DFT results

We ran transition-state theory on rev-vdW-DF2//r²SCAN+rVV10 on bis(cyclopentadienyl)ruthenium adsorbed on a full inhibitor layer of (dimethylamino)trimethylsilane (bound by SiMe3(NMe2) + H* → SiC3H9* + C2H7N; 2.8 per nm²), less one molecule per cell, on amorphous SiO2 with 4.1 OH per nm² (1.45 nm² cell, gas at 10 Pa) (remark: not checked against measurements; one patch of a glass that a learned potential made; the slab has a lower form; with estimated vibrations) and found that its log10 of the equilibrium fractional coverage by the intact molecule, ignoring reactions (250 °C) is -7.1.